First-principles data

When Zr2Ta2CoIrSi4 (space group C222) is calculated with DFT (PBEsol), the net magnetic moment is 0.10 μB per atom.

When LiOsCl6 (space group P-1) is calculated with DFT-LDA, the net magnetic moment is 0.00 μB per atom.